When an O atom (bonded to 1 In and 3 Zn; to 1 In and 2 Zn without the defect; 2.76 Å from the defect) at an O vacancy holding one H (charge +1; as H on metal; the missing O was bonded to 1 In, 1 Ga and 2 Zn; nearest metals Zn at 1.8 Å, Zn at 1.9 Å, In at 2.2 Å, Ga at 2.3 Å and Zn at 3.4 Å) in non-crystalline In–Ga–Zn oxide with [In]:[Ga]:[Zn] = 2:1:3 is calculated with LAK on r2SCAN geometries (remark: such values missed their lab check; a learned potential made the glass), the quadrupole coupling C_Q of ¹⁷O is 3.62 MHz.

We ran r2SCAN with semicore states on an O atom (bonded to 3 In and 1 Zn at 1.96 to 2.18 Å) in non-crystalline In–Ga–Zn oxide with [In]:[Ga]:[Zn] = 10:1:1 (pristine, quenched model 6) (remark: such values missed their lab check; a learned potential made the glass) and found that its quadrupole coupling C_Q of ¹⁷O is -2.73 MHz.

When an O atom (bonded to 3 Ga at 1.84 to 1.89 Å) in amorphous ternary oxide containing gallium and zinc in a mole ratio of 5 to 1 (pristine, quenched model 5) is calculated with r2SCAN with semicore states (remark: such values missed their lab check; a learned potential made the glass), the quadrupole coupling C_Q of ¹⁷O is 4.86 MHz.

We ran LAK on r2SCAN geometries on an O atom (bonded to 3 Ga; 2.73 Å from the defect) at an O vacancy (charge +2; the missing O was bonded to 3 Ga; nearest metals Ga at 2.2 Å, Ga at 2.5 Å, Ga at 2.5 Å, Ga at 3.0 Å and Ga at 3.6 Å) in amorphous Ga2O3 (remark: such values missed their lab check; a learned potential made the glass) and found that its quadrupole coupling C_Q of ¹⁷O is 5.88 MHz.

We ran HSE06 on r2SCAN geometries on an O atom (bonded to 3 In; 2.89 Å from the defect) at interstitial H (charge -1; as H on metal; nearest metals Ga at 1.7 Å, Zn at 1.9 Å, Zn at 2.6 Å, Ga at 3.1 Å and Ga at 3.3 Å) in non-crystalline In–Ga–Zn oxide with [In]:[Ga]:[Zn] = 1:4:1 (remark: such values missed their lab check; a learned potential made the glass; usually not the lowest form at this charge) and found that its quadrupole coupling C_Q of ¹⁷O is 4.19 MHz.

We ran HSE06 on r2SCAN geometries on an O atom (bonded to 1 Ga and 3 Zn; 3.14 Å from the defect) at an O vacancy holding one H (charge -1; as H on metal; the missing O was bonded to 4 Zn; nearest metals Zn at 1.9 Å, Zn at 2.0 Å, Zn at 2.1 Å, Zn at 2.2 Å and Zn at 3.4 Å) in amorphous ternary oxide containing gallium and zinc in a mole ratio of 1 to 5 (remark: such values missed their lab check; a learned potential made the glass; it may ionize in a larger cell; metals trap two of the electrons, and in HSE06 such forms are almost never as stable as charge +1) and found that its quadrupole coupling C_Q of ¹⁷O is 2.48 MHz.

We ran r²SCAN on an O atom (bonded to 2 In and 1 Ga; 3.25 Å from the defect) at interstitial H (charge -1; as a hydroxyl; nearest metals In at 2.6 Å, In at 2.7 Å, Ga at 2.7 Å, In at 2.8 Å and In at 3.0 Å) in non-crystalline In–Ga–Zn oxide with [In]:[Ga]:[Zn] = 2:1:2 (remark: such values missed their lab check; a learned potential made the glass; it may ionize in a larger cell; metals trap two of the electrons, and in HSE06 such forms are almost never as stable as charge +1; includes a lasting rearrangement of the glass) and found that its quadrupole coupling C_Q of ¹⁷O is -4.43 MHz and its field-gradient asymmetry η is 0.87.

When an O atom (bonded to 3 In; 3.01 Å from the defect) at an O vacancy with one H 2.3 Å away (charge -1; as H on metal; the missing O was bonded to 2 In and 2 Zn; the metals nearest to the vacant site are Zn at 1.6 Å, In at 1.8 Å, Zn at 1.9 Å, In at 2.3 Å and Ga at 3.4 Å) in amorphous InGaZnO4 quenched at 270 K/ps is calculated with r²SCAN (remark: such values missed their lab check; a learned potential made the glass; it may ionize in a larger cell; metals trap two of the electrons, and in HSE06 such forms are almost never as stable as charge +1), the quadrupole coupling C_Q of ¹⁷O is 6.34 MHz and the field-gradient asymmetry η is 0.51.

We ran r²SCAN on an O atom (bonded to 2 In and 1 Ga; 3.57 Å from the defect) at an O vacancy (charge +2; the missing O was bonded to 2 In and 1 Ga; nearest metals Ga at 2.1 Å, In at 2.4 Å, In at 2.4 Å, In at 3.5 Å and Ga at 3.7 Å) in non-crystalline In–Ga–Zn oxide with [In]:[Ga]:[Zn] = 3:2:1 (remark: such values missed their lab check; a learned potential made the glass) and found that its quadrupole coupling C_Q of ¹⁷O is 2.96 MHz and its field-gradient asymmetry η is 0.79.

We ran r2SCAN with semicore states on an O atom (bonded to 1 Ga and 2 Zn at 1.82 to 2.03 Å) in non-crystalline In–Ga–Zn oxide with [In]:[Ga]:[Zn] = 1:3:6 (pristine, quenched model 8) (remark: such values missed their lab check; a learned potential made the glass) and found that its quadrupole coupling C_Q of ¹⁷O is -4.54 MHz.

When an O atom (bonded to 1 In, 2 Ga and 1 Zn; 3.50 Å from the defect) at an O vacancy holding one H (charge -1; as H on metal; the missing O was bonded to 2 In and 2 Ga; nearest metals In at 1.6 Å, In at 2.1 Å, Ga at 2.2 Å, Ga at 2.3 Å and Zn at 3.4 Å) in non-crystalline In–Ga–Zn oxide with [In]:[Ga]:[Zn] = 2:3:1 is calculated with r²SCAN (remark: such values missed their lab check; a learned potential made the glass; metals trap two of the electrons, and in HSE06 such forms are almost never as stable as charge +1; the sign means little, as η is near 1), the quadrupole coupling C_Q of ¹⁷O is 2.13 MHz and the field-gradient asymmetry η is 0.98.

We ran HSE06 on r2SCAN geometries on an O atom (bonded to 3 In; 3.46 Å from the defect) at two interstitial H from a split H2 (charge 0; as one H on metal and a hydroxyl; the metals nearest to either H are In at 1.7 Å, In at 2.7 Å, In at 2.8 Å, In at 2.9 Å and In at 3.2 Å) in In2O3 in the amorphous state (remark: such values missed their lab check; a learned potential made the glass; includes a lasting rearrangement of the glass) and found that its quadrupole coupling C_Q of ¹⁷O is 6.66 MHz.

When an O atom (bonded to 1 In and 2 Ga at 1.87 to 2.18 Å) in amorphous ternary oxide containing indium and gallium in a mole ratio of 1 to 2 (pristine, quenched model 7) is calculated with r2SCAN with semicore states (remark: such values missed their lab check; a learned potential made the glass), the quadrupole coupling C_Q of ¹⁷O is 5.99 MHz.

We ran LAK on r2SCAN geometries on an O atom (bonded to 1 In and 2 Zn; 2.71 Å from the defect) at an O vacancy holding one H (charge -1; as H on metal; the missing O was bonded to 3 In and 1 Ga; nearest metals In at 2.0 Å, Ga at 2.1 Å, In at 2.2 Å, In at 2.2 Å and Zn at 3.3 Å) in non-crystalline In–Ga–Zn oxide with [In]:[Ga]:[Zn] = 3:1:2 (remark: such values missed their lab check; a learned potential made the glass; it may ionize in a larger cell; metals trap two of the electrons, and in HSE06 such forms are almost never as stable as charge +1) and found that its quadrupole coupling C_Q of ¹⁷O is 3.80 MHz.

We ran HSE06 on r2SCAN geometries on an O atom (bonded to 3 In and 1 Ga; 3.17 Å from the defect) at interstitial H (charge +1; as a hydroxyl; nearest metals In at 2.6 Å, Ga at 2.6 Å, In at 2.7 Å, In at 2.8 Å and In at 3.5 Å) in amorphous ternary oxide containing indium and gallium in a mole ratio of 2 to 1 (remark: such values missed their lab check; a learned potential made the glass; the sign means little, as η is near 1) and found that its quadrupole coupling C_Q of ¹⁷O is 2.11 MHz.

When an O atom (bonded to 3 Ga; 2.76 Å from the defect) at an O vacancy (charge 0; the missing O was bonded to 1 Ga and 2 Zn; nearest metals Ga at 1.4 Å, Zn at 1.5 Å, Zn at 1.8 Å, Ga at 3.3 Å and Ga at 3.4 Å) in amorphous Ga-Zn oxide (Ga:Zn = 1:1) is calculated with r²SCAN (remark: such values missed their lab check; a learned potential made the glass), the quadrupole coupling C_Q of ¹⁷O is 5.01 MHz and the field-gradient asymmetry η is 0.16.

When an O atom (bonded to 2 Ga and 1 Zn; 2.72 Å from the defect) at interstitial H (charge +1; as a hydroxyl; nearest metals Ga at 2.5 Å, Ga at 2.6 Å, Ga at 2.7 Å, Zn at 2.9 Å and Ga at 2.9 Å) in amorphous Ga-Zn oxide (Ga:Zn = 2:1) is calculated with LAK on r2SCAN geometries (remark: such values missed their lab check; a learned potential made the glass; includes a lasting rearrangement of the glass), the quadrupole coupling C_Q of ¹⁷O is 5.16 MHz.

When an O atom (bonded to 2 In and 2 Zn; 2.57 Å from the defect) at interstitial H (charge -1; as H on metal; nearest metals In at 1.9 Å, In at 2.0 Å, In at 2.6 Å, In at 3.2 Å and In at 3.5 Å) in amorphous In-Zn oxide (In:Zn = 1:1) is calculated with HSE06 on r2SCAN geometries (remark: such values missed their lab check; a learned potential made the glass; usually not the lowest form at this charge), the quadrupole coupling C_Q of ¹⁷O is 2.99 MHz.

When an O atom (bonded to 2 Ga at 1.77 to 1.81 Å) in amorphous ternary oxide containing indium and gallium in a mole ratio of 1 to 5 (pristine, quenched model 6) is calculated with r2SCAN with semicore states (remark: such values missed their lab check; a learned potential made the glass), the quadrupole coupling C_Q of ¹⁷O is 5.06 MHz.

We ran HSE06 on r2SCAN geometries on an O atom (bonded to 2 In, 1 Ga and 1 Zn; 3.20 Å from the defect) at an O vacancy (charge +2; the missing O was bonded to 1 In and 3 Zn; nearest metals Zn at 2.2 Å, In at 2.3 Å, Zn at 2.3 Å, Zn at 2.9 Å and Zn at 3.7 Å) in non-crystalline In–Ga–Zn oxide with [In]:[Ga]:[Zn] = 5:1:6 (remark: such values missed their lab check; a learned potential made the glass; includes a lasting rearrangement of the glass) and found that its quadrupole coupling C_Q of ¹⁷O is -1.63 MHz.

When an O atom (bonded to 4 In; 3.58 Å from the defect) at interstitial H (charge -1; as H on metal; nearest metals In at 1.8 Å, In at 2.0 Å, Ga at 3.2 Å, Zn at 3.3 Å and Ga at 3.5 Å) in amorphous In-Ga-Zn oxide (In:Ga:Zn = 3:1:1) is calculated with r²SCAN (remark: such values missed their lab check; a learned potential made the glass; usually not the lowest form at this charge), the quadrupole coupling C_Q of ¹⁷O is 2.40 MHz and the field-gradient asymmetry η is 0.16.

When an O atom (bonded to 2 In and 2 Zn; 3.72 Å from the defect) at interstitial H (charge +1; as a hydroxyl; nearest metals Zn at 2.3 Å, Zn at 2.3 Å, In at 2.5 Å, In at 2.6 Å and In at 2.7 Å) in amorphous In-Zn oxide (In:Zn = 5:1) is calculated with r²SCAN (remark: such values missed their lab check; a learned potential made the glass), the quadrupole coupling C_Q of ¹⁷O is 1.56 MHz and the field-gradient asymmetry η is 0.52.

When an O atom (bonded to 4 Zn; 3.88 Å from the defect) at interstitial H (charge -1; as a hydroxyl; nearest metals Zn at 2.4 Å, Zn at 2.6 Å, Zn at 2.7 Å, Zn at 2.9 Å and Zn at 3.0 Å) in amorphous ternary oxide containing indium and zinc in a mole ratio of 1 to 5 is calculated with r²SCAN (remark: such values missed their lab check; a learned potential made the glass; it may ionize in a larger cell; metals trap two of the electrons, and in HSE06 such forms are almost never as stable as charge +1), the quadrupole coupling C_Q of ¹⁷O is -1.93 MHz and the field-gradient asymmetry η is 0.51.

We ran HSE06 on r2SCAN geometries on an O atom (bonded to 3 In; to 3 In and 1 Ga without the defect; 3.65 Å from the defect) at an O vacancy holding one H (charge -1; as H on metal; the missing O was bonded to 3 In and 1 Ga; nearest metals Ga at 1.7 Å, In at 2.0 Å, In at 2.4 Å, In at 2.7 Å and In at 2.9 Å) in amorphous In-Ga oxide (In:Ga = 1:1) (remark: such values missed their lab check; a learned potential made the glass; the structure isn't a minimum in HSE06; it may ionize in a larger cell; metals trap two of the electrons, and in HSE06 such forms are almost never as stable as charge +1) and found that its quadrupole coupling C_Q of ¹⁷O is 3.23 MHz.

We ran LAK on r2SCAN geometries on an O atom (bonded to 2 Ga and 2 Zn; to 2 Ga and 1 Zn without the defect; 2.58 Å from the defect) at an O vacancy holding two H (charge +2; as one H on metal and a hydroxyl; the missing O was bonded to 2 Ga and 1 Zn; nearest metals Ga at 1.7 Å, Zn at 2.1 Å, Ga at 2.9 Å, Ga at 3.1 Å and Zn at 3.3 Å) in non-crystalline In–Ga–Zn oxide with [In]:[Ga]:[Zn] = 1:2:1 (remark: such values missed their lab check; a learned potential made the glass; includes a lasting rearrangement of the glass; the sign means little, as η is near 1) and found that its quadrupole coupling C_Q of ¹⁷O is 3.30 MHz.

When an O atom (bonded to 4 Zn; 2.56 Å from the defect) at an O vacancy holding two H (charge +2; as one H on metal and a hydroxyl; the missing O was bonded to 2 In and 2 Zn; nearest metals Zn at 2.2 Å, In at 2.2 Å, Zn at 2.3 Å, In at 2.6 Å and In at 2.9 Å) in amorphous ternary oxide containing indium and zinc in a mole ratio of 2 to 1 is calculated with HSE06 on r2SCAN geometries (remark: such values missed their lab check; a learned potential made the glass; includes a lasting rearrangement of the glass), the quadrupole coupling C_Q of ¹⁷O is -0.61 MHz.